When RuO4/fluorinated m-ZrO2(-111) (18.0 F nm⁻²) (coverage 0.75 per nm², intact) is calculated with ωB97M-V//r2SCAN+rVV10 (remark: not checked against measurements; the surface is metastable, as it has a lower form), the binding energy to the surface (negative if bound) is -0.67 eV.

We ran r2SCAN+rVV10 on C2H6 adsorbed at the bare (101) facet of anatase-phase TiO2 (coverage 0.86 per nm², intact) and found that its binding energy to the surface (negative if bound) is -0.35 eV.

We ran RPBE//rev-vdW-DF2 on NO adsorbed on Si-terminated NbSi2(10-12) (remark: the same calculation in rev-vdW-DF2 missed its lab check; the surface itself rearranges; some starts fell apart, so it may be short-lived) and found that its ΔE_ads (negative for stable adsorption) is -1.97 eV and its energy of formation from NH3(g), H2O(g) and H2(g) is 2.12 eV.

We ran r2SCAN+rVV10 on F(ads) on H-precovered Ru(0001) (fcc-site H, θ_H = 1 ML) (coverage 0.99 per nm²) (remark: not checked against measurements; at best metastable, as a reacted form is lower in r2SCAN+rVV10) and found that its binding energy to the surface (negative if bound) is -2.86 eV and its adsorption energy per half F2 molecule consumed, free F2 as reference is -2.00 eV.

We ran rev-vdW-DF2 on cyclo[CH2CH2CH2CH2CH2] adsorbed on Al-terminated γ-TiAl(110) (remark: this method missed its lab check) and found that its ΔE_ads (negative for stable adsorption) is -0.37 eV and its formation energy w.r.t. CH4(g) + H2(g) is 3.09 eV.

We ran ωB97M-V//r2SCAN+rVV10 on GeH4 on CH3-passivated amorphous SiO2 with 4.1 Si-bound CH3 groups per square nanometre (coverage 0.69 per nm², intact) (remark: not checked against measurements; one small patch, and a learned potential made the glass) and found that its binding energy to the surface (negative if bound) is -0.35 eV.

We ran HSE06-D3//r2SCAN+rVV10 on H2O adsorbed on Si(100)-(2×1), with one NH2 and one H on each dimer, and every NH2 on the same side of the row (coverage 0.85 per nm², intact) (remark: not checked against measurements) and found that its binding energy to the surface (negative if bound) is -0.52 eV.

When Si2H6 adsorbed on Ge(100)-(2×1), with one Cl on each dimer atom (coverage 0.78 per nm², intact) is calculated with HSE06-D3//r2SCAN+rVV10 (remark: not checked against measurements; at best metastable, as a reacted form is lower in r2SCAN+rVV10), the binding energy to the surface (negative if bound) is -0.30 eV.

We ran RPBE-D3//r2SCAN+rVV10 on pyridine adsorbed on a free monolayer of WSe2 (coverage 0.66 per nm², intact) (remark: not checked against measurements) and found that its binding energy to the surface (negative if bound) is -0.53 eV.

We ran r2SCAN+rVV10 on MeSO3H adsorbed on Mo(110), with half a layer of O in threefold hollows (2×1) (coverage 0.89 per nm², intact) (remark: not checked against measurements; at best metastable, as a reacted form is lower in r2SCAN+rVV10) and found that its binding energy to the surface (negative if bound) is -1.27 eV.

We ran rev-vdW-DF2 on SiI4 on the Si-precovered (7.3 atoms nm⁻²), Si-terminated tetragonal MoSi2(112) surface (1.24 nm² cell) (remark: this method missed its lab check on clean surfaces; the search may have missed a lower arrangement of the layer) and found that its ΔE_ads (negative for stable adsorption) is -0.90 eV.

We ran rev-vdW-DF2 on Cl atom adsorbed on Rh(111) at a Cl precoverage of 7.0 nm⁻² (1.01 nm² cell) (remark: this method missed its lab check on clean surfaces) and found that its ΔE_ads (negative for stable adsorption) is -2.58 eV and its change in adsorption energy relative to the clean surface (positive = weaker binding) is 1.02 eV.

We ran RPA@PBEsol//r2SCAN+rVV10 on SiH4 precursor or reactant on a fluorinated hexagonal wurtzite ZnO(10-10) surface with 11.9 fluorine atoms per nm² (coverage 0.75 per nm², intact) (remark: not checked against measurements; the surface is metastable, as it has a lower form) and found that its binding energy to the surface (negative if bound) is -0.15 eV.

We ran r2SCAN+rVV10 on SO2 adsorbed on bare monoclinic HfO2(-111) (coverage 0.76 per nm², intact) (remark: not checked against measurements) and found that its binding energy to the surface (negative if bound) is -2.47 eV.

When SF6 on fluorinated β-phase Ga2O3(010) with terminal and bridging F densities of 2.9 and 8.7 nm⁻² (coverage 0.73 per nm², intact) is calculated with rev-vdW-DF2//r2SCAN+rVV10 (remark: not checked against measurements; the surface is metastable, as it has a lower form), the binding energy to the surface (negative if bound) is -0.27 eV.

When adsorbed AlF on Al-terminated Al3Ti(110) is calculated with RPBE//rev-vdW-DF2 (remark: the same calculation in rev-vdW-DF2 missed its lab check), the ΔE_ads (negative for stable adsorption) is -1.65 eV and the E_form (ref. Al(s), HF(g), H2(g)) is -1.60 eV.